Crystal  Symmetry  System  Theory  Remark  Formation enthalpy [eV/atom]  measured
Zn3HgCd2Se6  P3m1  -  PBEsol  -  -0.52  -
ordered CdS0.5Se0.5  Cm  Cm order with 56% unlike pairs  PBE  -  -0.62  -
cobalt digermanide  Cmce  -  r²SCAN  -  -0.04  -
CuNa4KSb2  R-3m  -  r²SCAN  doubtful: it includes the strain energy of another functional's geometry  -0.47  -
TaSi3Ge4  P-43m  -  PBE  -  0.42  -
SnCdCa2H8  P4mm  -  PBE+D3(BJ)  -  -0.12  -
SnAg4Mg  F-43m  -  optB88-vdW  doubtful: it includes the strain energy of another functional's geometry  -0.03  -
PtRuGeSi  Pm  -  PBEsol  -  -0.57  -
Na2GaAlO4  Pc  -  PBEsol  -  -2.28  -
Co8MoNb2Ta  P3m1  -  SevenNet-0 (machine-learned potential)  -  -0.18  -
AlGa2Sc2N5  C2/m  -  MACE-MPA-0+D3(BJ) (machine-learned potential)  -  -1.14  -
Ge4SnSe5  R-3m  -  PBEsol  -  -0.32  -
cubic perovskite BTO  -  -  PBE  -  -3.09  BaTiO3 (P4mm): formation enthalpy = -1659.8 kJ/mol (298 K)
NbHf2Y  Pmm2  -  r²SCAN  -  0.21  -
HfZrO4  P-4m2  -  PBE  doubtful: it includes the strain energy of another functional's geometry  -3.48  -
yttrium orthoaluminate  R-3c  -  PBE  -  -3.27  YAlO3 (perovskite, Pnma): formation enthalpy = -1813.4 kJ/mol, or -3.7589 eV/atom (298 K)
PtCoRuSi6  I4mm  -  PET-OMat-S (machine-learned potential)  -  -0.41  -
GeSiO4  I41md  -  MACE-MPA-0 (machine-learned potential)  -  -2.27  -
Li2BiAsO6  R3  -  PBEsol  -  -1.47  -
VHfSi2  Pmmm  -  SCAN  -  -0.31  -
Nb5FeK2O15  Cmmm  -  PBE+U  -  -2.76  -
BaAs2  P6/mmm  -  TPSS  -  -0.84  -
Ni6Si2Ge  P-6  -  PET-OMat-S (machine-learned potential)  -  -0.47  -
AlCN2  P63/mmc  -  optB88-vdW  doubtful: it includes the strain energy of another functional's geometry  -0.36  -
AlInSc2N4  I-4m2  -  PBEsol  -  -1.21  -
B2AsN  P-4m2  -  r²SCAN  -  0.02  -
copper(II) selenide  P42/mmc  -  PBE  -  -0.10  CuSe (α, P63/mmc): formation enthalpy = -39.5 kJ/mol, or -0.205 eV/atom (298.15 K, direct synthesis calorimetry)
ThSbSe  P4/nmm  -  SevenNet-l3i5 (machine-learned potential)  -  -1.26  -
TiScN2  Pmmn  -  r²SCAN  doubtful: it includes the strain energy of another functional's geometry  -2.09  -
Sr2F3Cl  R3m  -  PBE  -  -3.55  -
MgLa2O4  I4/mmm  -  PBEsol  -  -3.27  -
SnPdAg2  Pmmn  -  PBE  doubtful: it includes the strain energy of another functional's geometry  -0.12  -